DFT results

α-MoSi2 [I4/mmm], In on Mo's site
functional: PBEsol
remark: not checked against measurements
change in formation energy at a hydrostatic volume change of -1.5%: 226 meV
change in formation energy at a hydrostatic volume change of +1.5%: -227 meV
change in formation energy at -2% biaxial strain in the (001) plane: 571 meV
change in formation energy at +2% biaxial strain in the (001) plane: -683 meV
change in formation energy at -1% strain under uniaxial stress along [100]: 105 meV
change in formation energy at +1% strain under uniaxial stress along [100]: -125 meV

wurtzite GaN [P63mc], Ge on Ga's site next to interstitial H, net spin 1 μB at charge +1 and 0 μB at charge 0, in a metastable form at charge 0
functional: DD-r²SCAN
remark: one charge is never the lowest (negative U); the pair isn't bound at some charges; from an extrapolated curve; such barriers missed their lab check, and real ones can be far lower
classical capture barrier from the configuration-coordinate curves (electron capture at charge +1): 0.00 eV

a free-standing (101) film of 8 cation layers cut from polar orthorhombic (Pca21) Hf0.5Zr0.5O2, polar axis c, Hf and Zr in alternate planes, in-plane lattice relaxed, with areas as cut, bare, faces named by its polarization as cut
functional: LDA on r²SCAN+rVV10 geometries
remark: not checked against measurements; the film left that phase as it relaxed, and what it became depends on the search
excess energy per surface area (mean of both faces, relative to the crystal): 1.310 J/m²
energy relative to the bulk monoclinic (P21/c) phase: 419.6 meV per cation
vacuum level at the polarization's positive face minus that at its negative face: 0.16 eV

monoclinic (P21/c) HfO2 with Y on 6.25% of the cation sites and compensating vacancies on 1.56% of the O sites, clamped to the polar phase's (001) plane at 0% biaxial strain, in its own lowest orientation, one quasi-random Hf30Y2O63 cell
functional: PBEsol
remark: not checked against measurements
calculated band gap (counting any defect levels): 3.6 eV

N-adsorbed Ru(0001) (θ = 11.9 N/nm², initially adsorbate-free surface), reaction N(g) → N(surface), 0.76 nm² cell
functional: RPBE//r²SCAN+rVV10
remark: r2SCAN+rVV10 missed its lab check; a rebuilt layer, which a real surface needn't reach
mean reaction energy (from zero up to this coverage): -4.87 eV

thiophene adsorbed on bare Mo(110), coverage 0.89 per nm², reacted: its S on 2 Mo, 1 of its C on 3 Mo, 3 of its C on 1 Mo, 1 of its H on 1 Mo, rearranged, and in the adsorbate 1 S-C bond opened
functional: vdW-DF2
remark: the same calculation in r2SCAN+rVV10 missed its lab check; other products may be lower
reactive adsorption energy from the gas (negative if exothermic): -2.66 eV

zincblende AlAs [F-43m, no. 216], H<sub>As</sub> center
functional: r²SCAN with HSE06 band edges
remark: a charge may not be stable; a further charge may be stable
lowest stable charge: -2 e

CHCHCCO* → C<sub>2</sub>H<sub>2</sub>* + CCO* on Cu(111)
functional: r²SCAN+rVV10//rev-vdW-DF2
remark: not checked against measurements
reaction energy (each species adsorbed separately): 0.02 eV

surface reaction C<sub>2</sub>H<sub>5</sub>(ads) → CH<sub>3</sub>(ads) + CH<sub>2</sub>(ads) on Mo/N-terminated β-Mo<sub>2</sub>N(001)
functional: harmonic transition-state theory on optB88-vdW//rev-vdW-DF2
remark: the same calculation in rev-vdW-DF2 missed its lab check on barriers
log10 of the forward rate constant in s⁻¹ (200 °C): 2.0
log10 of the forward rate constant in s⁻¹ (300 °C): 4.0
log10 of the forward rate constant in s⁻¹ (400 °C): 5.4
log10 of the backward rate constant in s⁻¹ (300 °C, per site at unit coverages): 2.0

In-substituted wurtzite GaN (16.7% cation-site substitution), (0001) film at -3% biaxial strain, one quasi-random Ga40In8N48 cell, single domain
functional: r²SCAN+rVV10
remark: not checked against measurements
piezoelectric constant e33: 0.56 C/m²
piezoelectric constant e31: -0.76 C/m²
piezoelectric constant e15: -0.51 C/m²
piezoelectric constant e31,f of a clamped film: -0.91 C/m²

In-Ga-Zn oxide (amorphous, 5:1:6 metal atomic ratio), Zn atom (bonded to 5 O; to 4 O without the defect; 3.72 Å from the defect) at an O vacancy holding one H (charge -1; as H on metal; the missing O was bonded to 4 In; nearest metals In at 1.7 Å, In at 2.2 Å, In at 2.3 Å, In at 2.6 Å and In at 3.7 Å)
functional: r2SCAN
remark: such values missed their lab check; a learned potential made the glass; it may ionize in a larger cell; metals trap two of the electrons, and in HSE06 such forms are almost never as stable as charge +1
quadrupole coupling C_Q of ⁶⁷Zn: -26.0 MHz
field-gradient asymmetry η: 0.66

amorphous SiO2 with 4.1 OH per nm², reaction CHO2* + H2O → HCOOH + OH* at a full inhibitor layer of HCOOH (bound by HCOOH + OH* → CHO2* + H2O; 4.1 per nm²), 1.45 nm² cell
functional: HSE06-D3(BJ)//r²SCAN+rVV10
remark: r2SCAN+rVV10 missed its lab check on layers' densities and losses; one patch of a glass that a learned potential made; the reference surface relaxed to a lower form; the slab has a lower form
activation barrier (from the adsorbed state): 0.38 eV
transition-state energy (relative to the separated reactants): -0.17 eV
reaction energy (from the separated reactants to the adsorbed products): -0.77 eV
reaction energy (from the separated reactants to the separated products): -0.29 eV
desorption energy of the gaseous product: 0.48 eV